Formula & System & Theory & Remark & Result \\
\hline
hawleyite (cadmium sulfide) & Mo_Cd & r²SCAN with HSE06 band edges & such peaks were too low in GaN & peak photon energy emitted if hole capture by the +1 charge state is radiative 0.93 eV \\
HCHO on a Si(100)-(2×1) slab whose dimer atoms each carry one Cl & coverage 0.85 per nm², intact & r²SCAN+rVV10 & at best metastable, as a reacted form is lower in r2SCAN+rVV10 & shortest nonbonded C···Cl distance between adsorbate C and surface Cl 3.28 Å; largest Δr(C–O) upon adsorption 0.002 Å; largest Δr(C–H) upon adsorption 0.001 Å \\
H-covered Ge(111) & reaction AsH3(g) + H* → AsH2* + H2(g) (exchange with a surface group; the two bonds swap partners) at a surface Ge atom, 1.25 nm² cell & transition-state theory on HSE06-D3(BJ)//r²SCAN+rVV10 with a ωB97M-V cluster correction & not checked against measurements & common logarithm of the barrier-crossing frequency per free site, in s⁻¹, from the gas at 1 Torr and 300 °C -14.1; common logarithm of the barrier-crossing frequency per free site, in s⁻¹, from the gas at 1 Torr and 400 °C -11.5; common logarithm of the barrier-crossing frequency per free site, in s⁻¹, from the gas at 1 Torr and 500 °C -9.6; log₁₀ of the first-order rate constant for reaction from the adsorbed state, in s⁻¹, at 300 °C -6.3; log₁₀ of the first-order rate constant for reaction from the adsorbed state, in s⁻¹, at 400 °C -3.6 \\
clean Si(001)-2×1 whose outermost atomic layer is Ge & reaction SiHCl3(g) → SiHCl2* + Cl* (dissociative adsorption; the two halves go to the two atoms of one dimer) at whichever two nearby dimer atoms give the lowest path (bare Ge and bare Ge), 2.36 nm² cell & transition-state theory on HSE06-D3(BJ)//r²SCAN+rVV10 & r2SCAN+rVV10 missed its lab check on barriers & common logarithm of the barrier-crossing frequency per free site, in s⁻¹, from the gas at 1 Torr and 400 °C 1.7; common logarithm of the barrier-crossing frequency per free site, in s⁻¹, from the gas at 1 Torr and 600 °C 1.6; common logarithm of the barrier-crossing frequency per free site, in s⁻¹, from the gas at 1 Torr and 800 °C 1.6; common logarithm of the barrier-crossing frequency per free site, in s⁻¹, from the gas at 1 Torr and 1000 °C 1.6; log₁₀ of the first-order rate constant for reaction from the adsorbed state, in s⁻¹, at 400 °C 9.0; log₁₀ of the first-order rate constant for reaction from the adsorbed state, in s⁻¹, at 600 °C 9.6 \\
gas-phase electron-impact dissociative ionization e + PbOF2 → PbF2⁺ + O + 2e & - & r²SCAN-D4//ωB97X-D3(BJ) & not checked against measurements & thermochemical threshold at 0 K 11.90 eV \\
amorphous Si3N4 with 4.3 NH2 and 4.3 NH per 100 Å² of surface & reaction N-H* + Hf(MeCp)2Me(OMe) → N-Hf(MeCp)2(OMe)* + CH4 (Hf(MeCp)2Me(OMe) = methoxo(methyl)bis(methylcyclopentadienyl)hafnium) at a full inhibitor layer of acetylacetone (enol) (bound by Hacac + NH2* → C5H7O2* + NH3; 3.4 per nm²), less one molecule per cell,, 1.16 nm² cell & optB88-vdW//r²SCAN+rVV10 & not checked against measurements; an unconfirmed saddle; its edge-sharing tetrahedra may be unusually reactive; one patch of a glass that a learned potential made; the slab has a lower form & ETS − E(separated reactants) 1.00 eV; activation energy Ea referenced to the adsorbed state 2.21 eV; change in transition-state energy on inhibition, inhibited minus uninhibited, most favourable site on each surface 1.16 eV \\
W in place of one Mo atom 5.0 Å below the Si-terminated tetragonal MoSi2(112) surface & - & BEEF-vdW on rescaled rev-vdW-DF2 geometries & the same calculation in rev-vdW-DF2 missed its lab check on pure metals & energy to replace one molybdenum atom with tungsten using the elemental solids as reservoirs 0.47 eV \\
scission of surface-bound SiH3SiH2 into surface-bound SiH3 and SiH2 on W(110) & - & harmonic transition-state theory on RPBE//rev-vdW-DF2 & the path may rise further; the barrier may be far too high, as the path may not begin at the reactant's lowest pose; only an estimate, as no saddle converged; further bonds break past the saddle & log10(k_rev/s⁻¹) at 300 °C, per site at unit coverages -6.4 \\